We ran r2SCAN+rVV10 on AlBiSe₂ (space group C2/c, monoclinic) and found that its formation energy is -0.68 eV atom⁻¹.

We ran r2SCAN+rVV10 on InLiSeTe (space group I2₁2₁2₁, orthorhombic) and found that its formation energy is -0.88 eV atom⁻¹.

We ran r²SCAN on Fe₄ZnZr₅ (space group P4/mmm, tetragonal) and found that its formation energy is -0.09 eV atom⁻¹.

When K₂S₂SeV (space group P1̄, triclinic) is calculated with r2SCAN+rVV10, the formation energy is -1.33 eV atom⁻¹.

We ran r²SCAN on CuLaNiP₂ (space group I4̄m2, tetragonal) and found that its formation energy is -0.94 eV atom⁻¹.

We ran r²SCAN on Mg16MnAl12 (space group Cm) and found that its formation energy is -0.02 eV atom⁻¹.

When Y6Mg3Zn (space group P21/m) is calculated with r²SCAN, the formation energy is -0.10 eV atom⁻¹.

We ran r2SCAN+rVV10 on Cd₂PSb₃Sn₂ (space group C2, monoclinic) and found that its formation energy is -0.06 eV atom⁻¹.

When Hf₂N₄Ti₃ (space group P3̄m1, trigonal) is calculated with r²SCAN, the formation energy is -1.73 eV atom⁻¹.

We ran r2SCAN+rVV10 on Ce₃Cs₄Se₈Y (space group R3̄m, rhombohedral) and found that its formation energy is -2.02 eV atom⁻¹.

When Ga₄Ir₃Rh (space group P4/mmm, tetragonal) is calculated with r²SCAN, the formation energy is -0.51 eV atom⁻¹.

We ran r2SCAN+rVV10 on C12H14N2O4Zn (space group P-1) and found that its formation energy is -0.28 eV atom⁻¹.

When Cs₂CuF₆Pb (space group I4/mmm, tetragonal) is calculated with r2SCAN+U, the formation energy is -2.55 eV atom⁻¹.

We ran r²SCAN on AlF₆SrTl (space group Imma, orthorhombic) and found that its formation energy is -3.56 eV atom⁻¹.

We ran r2SCAN+rVV10 on La5As4Te (space group Immm) and found that its formation energy is -1.86 eV atom⁻¹.

We ran r²SCAN on Ba₃BiZn₃ (space group P6₃/m, hexagonal) and found that its formation energy is -0.49 eV atom⁻¹.